DFT results

α-quartz SiO2(0001) hydroxylated with 9.7 geminal silanols per square nanometre, reaction O-H* + InMe3 → O-InMe2* + CH4 (first ligand exchange), surface cell area 1.44 nm²
functional: r2SCAN+rVV10
q_B(reacting H, TS): 0.54 e
q_B(reacting In, TS): 1.35 e
q_B(reacting C, TS): -0.46 e

otherwise H-covered diamond(001)-2×1, reaction H(g) + CH3* → CH4(g) (abstraction by a radical) at a surface C atom, a neighbouring C bears H, 1.01 nm² cell
functional: r2SCAN+rVV10
q_B(reacting H, TS): -0.09 e

hydroxylated α-phase Al2O3(0001) at 15.3 bridging OH per nm², reaction O-H* + Sn(iPr)(NMe2)3 → O-Sn(iPr)(NMe2)2* + HNMe2 (first ligand exchange), 1.37 nm² surface cell
functional: r2SCAN+rVV10
remark: the saddle may be that of another motion; charges from the smooth valence density
net charge on the reacting H atom from Bader analysis of the transition state: 0.59 e
net charge on the reacting Sn atom from Bader analysis of the transition state: 1.88 e
net charge on the reacting N atom from Bader analysis of the transition state: -1.25 e